crystal  symmetry  case  method  remark  result
chromium disilicide(0 0 1) surface  Fddd  10.5 Å slab  DFT (r2SCAN)  -  mean distance to the closest neighbouring atom 2.422 Å; z_max − z_min of the slab's atomic positions 8.552 Å; smallest interatomic separation 2.403 Å
V4W3Cr  P4/mmm  -  HISS  -  density of electronic states g(E) within roughly 0.2 eV on either side of the Fermi level 0.741 states/eV per atom
Al2Ga3InN6  C222  Zn atom occupying an Al lattice site, sublattice concentration 1/4  DFT (r2SCAN)  -  lattice constant a 4.563 Å; b-axis length 13.74 Å; cell length c 4.518 Å; ⟨d⟩ from the doped site to its 4 NNs 2.021 Å; volume change per atom 1.126 %
Au2CaSi2  -  (100) slab, approximately 11 Å thick  hybrid DFT (HSE06)  -  theoretical energy band gap 0.00 eV
BiSc4Te3  I4/mmm  -  DFT (LDA)  doubtful: it includes the strain energy of another functional's geometry  formation enthalpy -1.07 eV atom⁻¹
InZnScY  F-43m  -  hybrid DFT (HSE06)  -  theoretical energy band gap 0.00 eV
SnZrSe4  I-4  Nb atom occupying a Sn lattice site, sublattice concentration 1/5  hybrid DFT (HSE06)  -  theoretical largest spacing between adjacent energy levels near the Fermi level 1.819 eV; theoretical electronic gap between occupied and empty levels 0.000 eV
MnYbSb2  P4/nmm  Pb atom occupying a Sb lattice site (8-fold site), sublattice concentration 1/16  hybrid DFT (HSE06)  doubtful; 4f moments left out  net spin magnetic moment per cell 2.75 μ_B; largest local spin magnetic moment μ_spin 4.296 μ_B
Ti4IrRh  P4/mmm  (101) surface, 11.6 Å film  rev-vdW-DF2  doubtful: it includes the strain energy of another functional's geometry  specific surface energy 2.63 J/m2
ScYCSe(11-20) surface  R3m  8.9 Å slab  DFT (r2SCAN)  -  specific surface energy 1.35 J/m2
AlCoTi(0 0 1) surface  Cmcm  10.0 Å slab  DFT (r2SCAN)  -  vacuum work function 4.13 eV
KRb4H5(11-20) surface  R-3m  4.1 Å slab  DFT (r2SCAN)  -  electron affinity χ 0.57 eV
Al2B2N3As  Cm  -  DFT-PBEsol  without LO-TO splitting  highest Γ-point phonon frequency 1138 1/cm
ZrLiSe2  -  (11-20) slab, approx. thickness 11 Å, S instead of the outermost Se  vdW-DF-C09  -  density of electronic states g(E) within roughly 0.2 eV on either side of the Fermi level 0.375 states/eV per atom
SnGe14Si  P3m1  neutral Ge vacancy (site 3 of 14), 64-atom cell  optB88-vdW  -  theoretical electronic gap between occupied and empty levels 0.000 eV
Cd2GeSe4(1 0 1) surface  I-42m  5.2 Å slab  hybrid DFT (HSE06)  -  ionization energy 6.54 eV